## MgGeS2 (R-3m)
PET-OMat-S (machine-learned potential) results
volume: 19.2 Å³/atom

## Mo2ZrHfSi2 (I4mm)
DFT (PBEsol) results
lowest optical phonon at the zone centre (negative if imaginary): 115.4 cm⁻¹

## Sn2Cu2Co (P3m1), P = 16 GPa
LDA (VWN) results
density of states within about 0.2 eV of the Fermi level: 0.376 states/eV per atom

## cesium lead bromide (CsPbBr3) (Cmcm)
hybrid DFT (HSE06) results
theoretical band gap: 3.59 eV

## lead diselenide (PbSe2) (I4/mcm), P = 0.5 GPa
DFT (LDA) results
remark: without LO-TO splitting
top optical phonon: 261 cm-1

## ZrPtSn (F-43m), -1.5% uniaxial strain along [001]
hybrid DFT (HSE06) results
theoretical band gap: 1.25 eV

## In3AlBa2Se4Te4 (Pm)
PET-MAD-S 1.6 (machine-learned potential) results
transverse speed of sound in a polycrystal: 1.565 km/s
elastic Debye temperature: 158.8 K

## Li4SrP2 (R-3m)
PET-OMat-S (machine-learned potential) results
energy of formation: -0.85 eV/atom

## RaP2O6 (P-31m), constrained to the RaAs2O6 lattice
DFT (r2SCAN) results
remark: without LO-TO splitting
top optical phonon: 814 cm-1

## CaRa3O4 (Cmmm)
PET-MAD-S 1.6+D3(BJ) (machine-learned potential) results
volume: 20.8 Å³/atom

## Hf4AsN2S (P-6m2)
PET-OMat-S (machine-learned potential) results
elastic constant C44: 134.0 GPa
Poisson's ratio (Hill average): 0.250
longitudinal speed of sound in a polycrystal: 5.157 km/s
transverse speed of sound in a polycrystal: 2.977 km/s
elastic Debye temperature: 399.6 K

## AgNaBr2 (R-3m)
DFT (LDA) results
theoretical smallest direct gap: 1.958 eV

## NiIr2La2 (Immm)
DFT (r2SCAN) results
electron-phonon coupling constant λ: 0.335
electrons' mean free path at 300 K: 6.617 nm

## CsRbK2Au2P2 (Pm)
PET-OMat-S (machine-learned potential) results
transverse speed of sound in a polycrystal: 1.092 km/s
elastic Debye temperature: 114.6 K

## Al2In2NAs3 (P3m1)
LAK results
remark: doubtful: it includes the strain energy of another functional's geometry
energy of formation: -0.30 eV/atom

## H4SnNI3 (R3)
sX-LDA results
theoretical band gap: 1.16 eV